Calculated properties

According to rVV10, a sheet of SnGeSb4Se8 (C2/m) (1 layer) has an E_vac − E_VBM of 5.5 eV.
At the GGA-PBEsol level, a two-dimensional (2D) nanosheet of HfSe₂ shows a unit cell dimension a of 3.707 angstrom, an average nearest-neighbor distance of 2.654 angstrom, a separation of the outermost nuclei along the surface normal of 3.140 angstrom and an average distance d_avg from Se to the 3 nearest atoms of 2.654 angstrom.
At the GGA-PBE level, the neutral Va(Al) defect (next to 12 Al) in Al₆Ga (C2/m) (supercell of 35 atoms) shows a density of states within about 0.4 eV of the Fermi energy of 0.403 states/eV per atom.
At the MACE-MPA-0 (machine-learned potential) level, Al substituting for Ti (site 2 of 2) in TiSiO4 (P2) (1 in 6) shows an energy of substitution of 2.0 eV.